Computed values

r2SCAN-D4//ωB97X-D3(BJ) run on gas-phase dissociation Hnacnac → CH3NHCCHC(CH3)NCH3 + CH3, parent molecule: N,N'-dimethyl-2,4-pentanediimine (enamine) (remark: not checked against measurements) finished: bond cleavage energy at 0 K = 3.97 eV
PBE0-D3(BJ)//ωB97X-D3(BJ) run on reaction GeH2(GeH3)(g) → GeH(GeH3)(g) + H(g) (remark: not checked against measurements) finished: bond cleavage energy at 0 K = 2.49 eV
ωB97M-V//ωB97X-D3(BJ) run on the gas-phase dissociation BBrI2 → BI2 + Br (remark: not checked against measurements) finished: bond cleavage energy at 0 K = 4.19 eV
PBE0-D3(BJ)//ωB97X-D3(BJ) run on removal of H2O from gaseous GaH3(OH2) to leave GaH3 (remark: not checked against measurements) finished: bond cleavage energy at 0 K = 0.46 eV
PBE0-D3(BJ)//ωB97X-D3(BJ) run on gas-phase dissociation SnMe3(NCO) → SnMe2(NCO) + CH3 (remark: not checked against measurements) finished: bond cleavage energy at 0 K = 2.85 eV
PBE0-D3(BJ)//ωB97X-D3(BJ) run on gas-phase dissociation RuCpH(CO)2 → RuCp(CO)2 + H (remark: not checked against measurements) finished: bond cleavage energy at 0 K = 3.06 eV
r2SCAN-D4//ωB97X-D3(BJ) run on reaction ReF2(g) → ReF(g) + F(g) (remark: not checked against measurements; a ground state's spin is unsure) finished: bond cleavage energy at 0 K = 5.68 eV
ωB97M-V//ωB97X-D3(BJ) run on gas-phase dissociation MoO(acac)2 → Mo(acac)2 + O, acac: acetylacetonato (remark: not checked against measurements) finished: bond cleavage energy at 0 K = 6.09 eV
r2SCAN-D4//ωB97X-D3(BJ) run on gas-phase dissociation Mg(OH)(OtBu) → Mg(OH) + OtBu (remark: not checked against measurements) finished: bond cleavage energy at 0 K = 3.87 eV
PBE0-D3(BJ)//ωB97X-D3(BJ) run on reaction MoO(OH)2(g) → Mo(OH)2(g) + O(g) (remark: not checked against measurements; a ground state's spin is unsure) finished: bond cleavage energy at 0 K = 6.51 eV
ωB97M-V//ωB97X-D3(BJ) run on gas-phase dissociation ZrF4(NHMe2) → ZrF3(NHMe2) + F (remark: not checked against measurements) finished: bond cleavage energy at 0 K = 6.78 eV
CCSD(T)//ωB97X-D3(BJ) run on reaction MoI5(g) → MoI4(g) + I(g) (remark: not checked against measurements; some of this molecule's thresholds have a large triples correction) finished: bond cleavage energy at 0 K = 0.64 eV